DFT results

Formula	Symmetry	System	Functional	Remark	Ta 4f core-level binding energy shift relative to substitutional Ta on the Hf site in charge state +1 [eV]
ordered Hf0.5Zr0.5O2	Pc	(La(Hf)–Ta(Hf)) defect complex, polar orthorhombic phase, Hf and Zr in alternate (001) planes, charge -2, atom: Ta with 7 O at 1.99 to 2.46 Å, part of the defect	HSE06 ΔSCF on r2SCAN geometries	such values missed their lab check, which had only other elements; the ground state's spin is unsure; the frozen core may make Ta's shifts 10 to 20% too large	-2.71